- AlCo (Pm-3m), on the lattice of SiCo: PBEsol net spin moment 0.00 μ_B/atom